Relaxed structures from a DFT study of Rh(PF3) adsorbed on Al/Rh-terminated RhAl(110) precovered with 4.0 Al(CH3) per nm²

They can include metastable forms and reference structures, such as a clean host or a free molecule. Learned potentials proposed many of the starting structures, and made any amorphous part.

A slab (Al36C4F3H12PRh33), relaxed in rev-vdW-DF2 with the first 32 atoms held:
89
Lattice="10.3569 0 0 -3.4523 9.7646 0 0 0 25" pbc="T T F"
Rh 0.863 1.221 6
Al 3.452 1.221 6
Rh 6.042 1.221 6
Al 8.631 1.221 6
Al 0 3.662 6
Rh 2.589 3.662 6
Al 5.178 3.662 6
Rh 7.768 3.662 6
Rh -0.863 6.103 6
Al 1.726 6.103 6
Rh 4.315 6.103 6
Al 6.905 6.103 6
Al -1.726 8.544 6
Rh 0.863 8.544 6
Al 3.452 8.544 6
Rh 6.042 8.544 6
Al 0 0 8.114
Rh 2.589 0 8.114
Al 5.178 0 8.114
Rh 7.768 0 8.114
Rh -0.863 2.441 8.114
Al 1.726 2.441 8.114
Rh 4.315 2.441 8.114
Al 6.905 2.441 8.114
Al -1.726 4.882 8.114
Rh 0.863 4.882 8.114
Al 3.452 4.882 8.114
Rh 6.042 4.882 8.114
Rh -2.589 7.324 8.114
Al 0 7.324 8.114
Rh 2.589 7.324 8.114
Al 5.179 7.324 8.114
Rh 0.839 1.241 10.207
Al 3.448 1.202 10.232
Rh 6.043 1.211 10.185
Al 8.632 1.211 10.249
Rh 2.558 3.676 10.21
Al 5.178 3.665 10.248
Rh 7.786 3.66 10.205
Rh -0.828 6.081 10.208
Rh 4.313 6.11 10.203
Al 6.899 6.116 10.249
Rh 0.883 8.532 10.188
Al 3.456 8.546 10.241
Al -1.728 8.55 10.244
Rh 6.027 8.55 10.185
Al 0.002 3.661 10.274
Al 1.727 6.102 10.263
Rh 7.74 7.345 12.246
Rh 2.61 0.012 12.25
Rh 4.315 2.446 12.281
Al 6.876 2.385 12.305
Rh 5.991 4.876 12.321
Rh 2.566 7.313 12.317
Rh 4.35 9.763 12.308
Rh -0.811 2.401 12.379
Al 1.785 2.409 12.431
Al 3.461 4.876 12.353
Al -1.742 4.989 12.366
Al -0.05 7.384 12.377
Al -3.408 9.736 12.432
Al 5.195 0.008 12.521
Rh 0.867 4.881 12.492
Al 5.162 7.317 12.526
Rh 7.84 3.679 14.277
Al 8.362 1.208 14.442
Al 5.284 3.494 14.373
Al 1.794 6.291 14.355
Al -0.018 3.566 14.51
H 1.324 2.003 16.021
H 3.641 2.608 16.121
H 6.105 9.452 16.125
C 8.628 0.282 16.155
C 0.856 2.99 16.182
C 4.477 3.319 16.159
P 7.779 4.601 16.247
C 1.908 6.639 16.276
H 4.344 9.343 16.328
H 1.641 3.67 16.538
H 4.1 4.281 16.543
H 1.641 7.695 16.452
H 2.945 6.502 16.625
F -1.367 5.548 16.678
F 6.631 5.625 16.651
H 5.209 2.941 16.89
H 1.247 6.012 16.89
H 8.684 0.971 17.01
H 0.118 2.874 16.99
F 7.726 3.73 17.573

A slab (Al36C4F3H12PRh33), relaxed in rev-vdW-DF2 with the first 32 atoms held:
89
Lattice="10.3569 0 0 -3.4523 9.7646 0 0 0 25" pbc="T T F"
Rh 0.863 1.221 6
Al 3.452 1.221 6
Rh 6.042 1.221 6
Al 8.631 1.221 6
Al 0 3.662 6
Rh 2.589 3.662 6
Al 5.178 3.662 6
Rh 7.768 3.662 6
Rh -0.863 6.103 6
Al 1.726 6.103 6
Rh 4.315 6.103 6
Al 6.905 6.103 6
Al -1.726 8.544 6
Rh 0.863 8.544 6
Al 3.452 8.544 6
Rh 6.042 8.544 6
Al 0 0 8.114
Rh 2.589 0 8.114
Al 5.178 0 8.114
Rh 7.768 0 8.114
Rh -0.863 2.441 8.114
Al 1.726 2.441 8.114
Rh 4.315 2.441 8.114
Al 6.905 2.441 8.114
Al -1.726 4.882 8.114
Rh 0.863 4.882 8.114
Al 3.452 4.882 8.114
Rh 6.042 4.882 8.114
Rh -2.589 7.324 8.114
Al 0 7.324 8.114
Rh 2.589 7.324 8.114
Al 5.179 7.324 8.114
Rh 0.846 1.224 10.18
Rh 6.044 1.221 10.205
Al 8.633 1.227 10.242
Rh 2.574 3.669 10.205
Al 5.183 3.655 10.248
Rh 7.775 3.659 10.191
Rh -0.836 6.086 10.208
Rh 4.291 6.122 10.208
Al 6.918 6.118 10.235
Al -1.733 8.544 10.241
Rh 0.895 8.523 10.209
Rh 6.02 8.558 10.189
Al 3.452 1.212 10.251
Al -0.005 3.661 10.251
Al 1.721 6.108 10.266
Al 3.449 8.547 10.258
Rh -0.875 9.739 12.246
Al 1.731 2.33 12.338
Rh -0.843 2.475 12.31
Rh 4.373 2.47 12.325
Al 3.466 4.94 12.326
Rh 6.044 4.856 12.279
Rh 7.76 7.334 12.25
Rh 4.301 9.735 12.31
Al 5.124 0.056 12.409
Rh 0.814 4.928 12.383
Al 8.574 4.91 12.433
Al 5.236 7.278 12.403
Al -0.054 7.353 12.435
Al 6.957 2.412 12.452
Rh 2.575 7.357 12.467
Al 6.88 9.759 12.494
Rh 2.5 3.601 14.276
Al -0.02 3.476 14.446
Al 5.064 3.869 14.386
Al 3.576 8.691 14.35
Al 1.752 5.99 14.503
C -1.003 3.571 16.145
H 8.633 4.403 16.127
H 6.514 5.04 16.125
H 0.839 7.822 16.118
P 2.619 2.641 16.226
C 5.785 4.217 16.185
C 1.062 6.746 16.189
H 8.781 2.643 16.305
C 3.806 8.889 16.282
H 0.125 6.228 16.452
H 4.665 9.55 16.48
F 1.51 1.561 16.593
F 3.863 1.728 16.623
H 6.293 3.338 16.61
H 2.913 9.341 16.741
H 3.99 7.927 16.785
H 4.994 4.518 16.89
H -0.34 3.719 17.011
H 1.763 6.593 17.025
F 2.56 3.468 17.58

A slab (Al36C4F3H12PRh33), relaxed in rev-vdW-DF2 with the first 32 atoms held:
89
Lattice="10.3569 0 0 -3.4523 9.7646 0 0 0 25" pbc="T T F"
Rh 0.863 1.221 6
Al 3.452 1.221 6
Rh 6.042 1.221 6
Al 8.631 1.221 6
Al 0 3.662 6
Rh 2.589 3.662 6
Al 5.178 3.662 6
Rh 7.768 3.662 6
Rh -0.863 6.103 6
Al 1.726 6.103 6
Rh 4.315 6.103 6
Al 6.905 6.103 6
Al -1.726 8.544 6
Rh 0.863 8.544 6
Al 3.452 8.544 6
Rh 6.042 8.544 6
Al 0 0 8.114
Rh 2.589 0 8.114
Al 5.178 0 8.114
Rh 7.768 0 8.114
Rh -0.863 2.441 8.114
Al 1.726 2.441 8.114
Rh 4.315 2.441 8.114
Al 6.905 2.441 8.114
Al -1.726 4.882 8.114
Rh 0.863 4.882 8.114
Al 3.452 4.882 8.114
Rh 6.042 4.882 8.114
Rh -2.589 7.324 8.114
Al 0 7.324 8.114
Rh 2.589 7.324 8.114
Al 5.179 7.324 8.114
Rh 0.839 1.241 10.207
Al 3.448 1.202 10.232
Rh 6.044 1.211 10.185
Al 8.632 1.211 10.249
Rh 2.558 3.676 10.21
Al 5.178 3.665 10.248
Rh 7.786 3.66 10.205
Rh -0.829 6.081 10.208
Rh 4.313 6.11 10.203
Al 6.898 6.115 10.249
Rh 0.883 8.532 10.188
Al 3.457 8.546 10.241
Al -1.728 8.55 10.244
Rh 6.027 8.55 10.185
Al 0.002 3.662 10.274
Al 1.727 6.102 10.262
Rh 7.74 7.344 12.246
Rh 2.61 0.012 12.25
Rh 4.315 2.446 12.28
Al 6.877 2.384 12.304
Rh 5.991 4.875 12.322
Rh 2.566 7.313 12.317
Rh 4.351 9.763 12.309
Rh -0.81 2.402 12.379
Al 1.786 2.409 12.431
Al 3.462 4.876 12.354
Al -1.742 4.989 12.366
Al -0.05 7.384 12.377
Al -3.408 9.736 12.432
Al 5.195 0.007 12.521
Rh 0.868 4.882 12.491
Al 5.163 7.317 12.526
Rh 7.84 3.678 14.277
Al 8.368 1.208 14.442
Al 5.283 3.487 14.372
Al 1.795 6.291 14.355
Al -0.018 3.569 14.51
H 1.33 2.016 16.025
H 3.64 2.593 16.117
H 6.168 9.512 16.134
C 8.656 0.283 16.153
C 0.859 3.001 16.184
C 4.483 3.297 16.16
P 7.774 4.599 16.247
C 1.911 6.635 16.276
H 4.414 9.295 16.308
H 1.641 3.686 16.538
H 1.7 7.703 16.45
H 4.117 4.256 16.561
H 2.935 6.442 16.635
F -1.377 5.553 16.678
F 6.621 5.616 16.652
H 5.216 2.901 16.88
H 1.212 6.043 16.883
H 8.659 0.969 17.013
H 0.12 2.885 16.992
F 7.727 3.727 17.573

A slab (Al36C4F3H12PRh33), relaxed in rev-vdW-DF2 with the first 32 atoms held:
89
Lattice="10.3569 0 0 -3.4523 9.7646 0 0 0 25" pbc="T T F"
Rh 0.863 1.221 6
Al 3.452 1.221 6
Rh 6.042 1.221 6
Al 8.631 1.221 6
Al 0 3.662 6
Rh 2.589 3.662 6
Al 5.178 3.662 6
Rh 7.768 3.662 6
Rh -0.863 6.103 6
Al 1.726 6.103 6
Rh 4.315 6.103 6
Al 6.905 6.103 6
Al -1.726 8.544 6
Rh 0.863 8.544 6
Al 3.452 8.544 6
Rh 6.042 8.544 6
Al 0 0 8.114
Rh 2.589 0 8.114
Al 5.178 0 8.114
Rh 7.768 0 8.114
Rh -0.863 2.441 8.114
Al 1.726 2.441 8.114
Rh 4.315 2.441 8.114
Al 6.905 2.441 8.114
Al -1.726 4.882 8.114
Rh 0.863 4.882 8.114
Al 3.452 4.882 8.114
Rh 6.042 4.882 8.114
Rh -2.589 7.324 8.114
Al 0 7.324 8.114
Rh 2.589 7.324 8.114
Al 5.179 7.324 8.114
Rh 0.855 1.226 10.213
Rh 6.018 1.232 10.204
Al 8.632 1.211 10.243
Rh 2.602 3.657 10.202
Rh 7.777 3.653 10.201
Rh -0.853 6.098 10.189
Al 1.73 6.124 10.247
Rh 4.337 6.085 10.195
Al 6.918 6.125 10.248
Al 3.448 8.517 10.24
Rh 6.033 8.547 10.183
Rh 0.847 8.558 10.19
Al 3.454 1.226 10.263
Al -0.005 3.669 10.252
Al 5.178 3.664 10.257
Al -1.733 8.527 10.253
Rh 2.64 0.026 12.325
Al 1.725 2.448 12.349
Al 6.865 2.377 12.335
Rh 0.831 4.861 12.307
Rh 6.018 4.878 12.303
Rh -2.587 7.346 12.267
Rh 2.591 7.316 12.26
Rh 4.362 9.759 12.284
Rh -0.833 2.402 12.371
Al 3.388 4.917 12.402
Al -1.751 4.959 12.401
Al -3.388 9.737 12.444
Al 1.804 9.717 12.389
Rh 4.299 2.461 12.461
Al 0.009 7.332 12.506
Al 5.181 7.317 12.497
Al 3.45 1.071 14.355
Al 8.44 1.168 14.415
Rh 7.752 3.574 14.368
Al -0.032 3.746 14.399
Al 5.24 4.001 14.455
H 3.307 5.228 15.637
H 2.075 3.292 15.784
H 5.885 8.968 15.794
C 1.007 3.396 16.03
C 4.275 4.82 15.969
C 8.827 0.146 16.055
C 3.599 0.751 16.278
H 4.886 5.666 16.325
H 0.899 9.725 16.441
H 0.672 2.474 16.53
P 7.557 3.578 16.529
H 4.428 9.642 16.556
H 2.641 0.387 16.682
H 9.446 0.69 16.784
H 0.929 4.216 16.761
H 4.09 4.155 16.825
H 3.906 1.634 16.854
F 6.438 2.694 17.236
F 7.255 4.953 17.26
F 8.736 3.145 17.5

A slab (Al36C4H12Rh32), relaxed in rev-vdW-DF2 with the first 32 atoms held:
84
Lattice="10.3569 0 0 -3.4523 9.7646 0 0 0 25" pbc="T T F"
Rh 0.863 1.221 6
Al 3.452 1.221 6
Rh 6.042 1.221 6
Al 8.631 1.221 6
Al 0 3.662 6
Rh 2.589 3.662 6
Al 5.178 3.662 6
Rh 7.768 3.662 6
Rh -0.863 6.103 6
Al 1.726 6.103 6
Rh 4.315 6.103 6
Al 6.905 6.103 6
Al -1.726 8.544 6
Rh 0.863 8.544 6
Al 3.452 8.544 6
Rh 6.042 8.544 6
Al 0 0 8.114
Rh 2.589 0 8.114
Al 5.178 0 8.114
Rh 7.768 0 8.114
Rh -0.863 2.441 8.114
Al 1.726 2.441 8.114
Rh 4.315 2.441 8.114
Al 6.905 2.441 8.114
Al -1.726 4.882 8.114
Rh 0.863 4.882 8.114
Al 3.452 4.882 8.114
Rh 6.042 4.882 8.114
Rh -2.589 7.324 8.114
Al 0 7.324 8.114
Rh 2.589 7.324 8.114
Al 5.179 7.324 8.114
Rh 0.847 1.229 10.216
Al 3.456 1.216 10.245
Rh 6.026 1.229 10.216
Al 8.635 1.216 10.245
Al -0.004 3.666 10.245
Rh 2.605 3.654 10.216
Al 5.175 3.666 10.245
Rh 7.784 3.654 10.216
Rh -0.846 6.09 10.19
Al 1.735 6.132 10.244
Rh 4.332 6.09 10.19
Al 6.913 6.132 10.244
Al -1.735 8.515 10.244
Al 3.444 8.515 10.244
Rh 0.846 8.557 10.19
Rh 6.025 8.557 10.19
Rh 2.632 0.016 12.309
Rh 7.811 0.016 12.309
Al 1.726 2.441 12.319
Al 6.904 2.441 12.319
Rh 0.82 4.866 12.309
Rh 5.998 4.866 12.309
Rh -2.589 7.324 12.268
Rh 2.589 7.324 12.268
Al 3.377 4.93 12.403
Al 8.555 4.93 12.404
Al -3.377 9.717 12.404
Al 1.802 9.717 12.403
Rh -0.863 2.441 12.465
Rh 4.315 2.441 12.465
Al 0 7.324 12.506
Al 5.178 7.324 12.506
Al 3.367 1.071 14.328
Al 8.543 1.072 14.327
Al 0.086 3.811 14.327
Al 5.264 3.811 14.328
C 3.261 0.966 16.284
C 8.432 0.969 16.284
C 0.194 3.916 16.284
C 5.37 3.917 16.284
H 2.539 0.19 16.585
H 7.691 0.211 16.583
H 0.932 4.676 16.584
H 6.09 4.694 16.584
H 4.239 0.701 16.718
H 9.403 0.677 16.717
H 2.95 1.921 16.735
H 8.147 1.931 16.736
H 0.48 2.955 16.738
H 5.682 2.962 16.735
H -0.779 4.206 16.715
H 4.391 4.181 16.717
